## Ca2Pd2Ga in C2/c, #15
r2SCAN results
V/N: 21.3 Å³/atom

## AgRu2V3O12 in P-1, #2
r²SCAN+U results
net magnetization: 0.00 μB/atom